{"compound": "O vacancy plus added H and F near the interface between amorphous SiO2 and the amorphous InGaZnO4 beneath it", "system": "distance from interface 1 into the amorphous InGaZnO4: 3.3 Å", "method": "DFT-HSE06", "remark": "one site in one model; includes a wider rearrangement of the stack; a lower structure may be missing; not checked against measurements", "ΔE of passivation exchanging atoms with molecular H2 and F2 (negative means exothermic), E_F = midgap of amorphous InGaZnO4 [eV]": -4.31, "reaction energy of passivation by HF molecule (negative if exothermic), E_F at mid-gap of amorphous InGaZnO4 [eV]": -1.41}
{"compound": "O vacancy with added H and F near the interface of SiO2 on Si(001) (model 2)", "system": "Si side of interface 1, d = 0.8 Å", "method": "DFT-r2SCAN", "remark": "one site in one model; not checked against measurements", "reaction energy for passivation exchanging atoms with gas-phase H2 and F2, Fermi level at mid-gap of Si, exothermic negative [eV]": -3.80, "passivation reaction energy (negative if exothermic) from HF (Fermi level at mid-gap of Si) [eV]": -0.99}
{"compound": "O vacancy plus added H and F near the interface between amorphous HfO2 and the amorphous SiO2 beneath it", "system": "distance from interface 1 into the amorphous HfO2: 0.3 Å", "method": "DFT-HSE06", "remark": "one site in one model; a lower structure may be missing; not checked against measurements", "ΔE of passivation exchanging atoms with molecular H2 and F2 (negative means exothermic), E_F = midgap of amorphous HfO2 [eV]": -4.57, "reaction energy of passivation by HF molecule (negative if exothermic), E_F at mid-gap of amorphous HfO2 [eV]": -1.66}